Calculated properties

formula, case, theory, remark, "log10 of the defect's diffusivity in cm²/s (at 100 °C, Fermi level at the conduction band minimum, with trapping at charge -1)", "log10 of the defect's diffusivity in cm²/s (at 200 °C, Fermi level at the conduction band minimum, with trapping at charge -1)", "log10 of the defect's diffusivity in cm²/s (at 300 °C, Fermi level at the conduction band minimum, with trapping at charge -1)", "log10 of the defect's diffusivity in cm²/s (at 400 °C, Fermi level at the conduction band minimum, with trapping at charge -1)"
interstitial H in amorphous In-Ga-Sn-Zn oxide (In:Ga:Sn:Zn = 2:1:1:2), mean over samples, HSE06 + transition-state theory with r2SCAN prefactors, "a learned potential made the glass; the activation energy is too high, to judge by measurements on In-Ga-Zn oxides", -18.6, -14.9, -12.5, -10.8